r2SCAN+rVV10 predicts that one H2O molecule in amorphous Na2Si2O5 (at one cell's bottleneck, in a ring of 1 Na, 6 Si and 7 O atoms, centred 1.18 Å from the nearest atom of the undisturbed glass, closest contact H to O 1.43 Å, at the transition state) (remark: a learned potential made the glass; bonds of the glass change; for the intact gas, which may also react with the glass; one of the path's saddles is unconfirmed, so the barrier may be too low; a lower path may be missing) has a 7th highest harmonic frequency of the guest (host atoms fixed) of 410 1/cm and a 8th highest harmonic frequency of the guest (host atoms fixed) of 300 1/cm.